First-principles data

LAK on r²SCAN geometries run on low-density amorphous InGaZnO4 (4.75 g/cm³), O atom (bonded to 1 In, 1 Ga and 1 Zn; to 2 In, 1 Ga and 1 Zn without the defect; 3.76 Å from the defect) at an O vacancy (charge 0; the missing O was bonded to 3 In and 1 Ga; nearest metals In at 2.0 Å, Ga at 2.0 Å, In at 2.2 Å, In at 2.5 Å and Zn at 3.5 Å) (remark: such values missed their lab check; a learned potential made the glass) finished: quadrupole coupling C_Q of ¹⁷O = 4.05 MHz
RPBE ΔSCF on r²SCAN+rVV10 geometries run on bare (001) surface of C54-TiSi2, surface Ti atom (bonded to 8 Si, and to C of the adsorbate; 0.1 Å above the adsorbate-free surface's top heavy atom) beside intact adsorbed HfCp(NMe2)3, surface coverage 0.64 nm⁻² (remark: its lab check passed, but had no case like this; the thin slab distorts; the surface is metastable, as it has a lower form; partly dissociated, with a bond stretched by over 18%; its calibration, in a metal, may not carry over) finished: core-level Ti 2p3/2 binding energy (from the Fermi level, calibrated to one measured line) = 453.96 eV